Simulation summary

When dissociative electron capture by gaseous As(OH)₃ to form the As(OH)₂⁻ anion and neutral OH is calculated with B2GP-PLYP-D3(BJ)//ωB97X-D3(BJ) (remark: not checked against measurements), the 0 K thermochemical threshold energy is 3.15 eV.
We ran RPBE//rev-vdW-DF2 on an atomic P overlayer on Ni-terminated δ-Ni₂Si(100), with axes b < a < c (surface cell area 1.05 nm²) (remark: not checked against measurements; the surface itself rearranges) and found that its E_form per adsorbate (mean, 11.5 nm⁻², reference states PH₃(g), H₂(g)) is -0.35 eV.